With SOGGA, we obtain for a neutral Sc antisite on the Sb site (site 1 of 3) in Sc4Sb3Se (Pmm2) (relative to the pure elements, supercell of 32 atoms) (remark: doubtful: it includes the strain energy of another functional's geometry) a defect formation enthalpy ΔHf of 3.6 eV.
With LDA, we obtain for substitutional Zr on the Bi site (3-fold site) in smirnite (Bi2TeO5) (on 1 of 8 sublattice sites) (remark: doubtful: it includes the strain energy of another functional's geometry) a substitution energy E_sub of -5.3 eV.
Calculations on Hf4Bi3Sb5 (Fmm2) with r²SCAN yield an alloy formation enthalpy from the P4/nmm parent compounds HfSb2 and HfBi2 of 3.686 meV per atom.
Calculations on CaInVF6 (P312) with GGA-PBEsol yield a unit cell dimension a of 5.662 Å and a unit-cell parameter c of 5.656 Å.
With HISS, we obtain for a (0 0 1)-oriented Ti4MnSe8 surface (F-43m) (5.2 Å thin film) a maximum local spin moment of 4.494 μB.
Calculations on Ta substituting for Sc (10-fold site) in Sc3FeSi3 (C2/m) (1 in 18) with r²SCAN yield a unit cell dimension a of 9.823 Å, a b of 3.951 Å, a unit-cell parameter c of 12.72 Å, an average of the 10 shortest interatomic distances from the doping site of 2.787 Å and a relative change in mean atomic volume of -0.973 %.
With rev-vdW-DF2, we obtain for PtSeTe (P-3m1) an electronic DOS in a window of about ±0.2 eV centered on the Fermi energy of 0.361 states/eV per atom.
With LDA, we obtain for Hf substituting for Ti in TiSi2C3 (P3m1) (1 in 9) (remark: doubtful: it includes the strain energy of another functional's geometry) a substitution energy E_sub of 0.3 eV.
Calculations on Nb4Al2CN (P-3m1) with LDA yield an electronic DOS in a window of about ±0.4 eV centered on the Fermi energy of 0.365 states/eV per atom.
Calculations on Li4Tl2ICl5 (I-42m) with MACE-MPA-0 (machine-learned potential) yield a cell volume per atom of 26 Å³/atom.
Calculations on a (100) film of Ta4WC5 (about 14 Å thick ({211} on the underlying cubic axes), with V for the outermost Ta) with HISS yield an electronic DOS in a window of about ±0.2 eV centered on the Fermi energy of 0.226 states/eV per atom, an electron spin polarization in an energy window around EF of 8.38 % and a maximum local spin moment of 1.402 μB.
With MACE-MPA-0 (machine-learned potential), we obtain for substitutional Na on the Ca site in pyrochlore calcium pyrotantalate (on 1 of 8 sublattice sites) a substitution energy E_sub of 3.3 eV.
Calculations on the (001) surface of Te (Pm-3m) (16.2 Å film) with GGA-PBEsol yield a workfunction of 4.6 eV. Measurements on Te (P3121) find a work function of 4.7 eV (polycrystal, preferred literature value).
With HISS, we obtain for TaVCrC2 (R3m) a calculated band-gap energy of 0.0 eV.
Calculations on MgPtIn (I4mm) with HSE (remark: doubtful: it includes the strain energy of another functional's geometry) yield an E_form of -0.6 eV atom⁻¹.
Calculations on Li8Rh4AlGa3 (P-43m) with WC (remark: doubtful: it includes the strain energy of another functional's geometry) yield an alloy formation enthalpy from the F-43m parent compounds Li2RhGa and Li2RhAl of -0.869 meV per atom.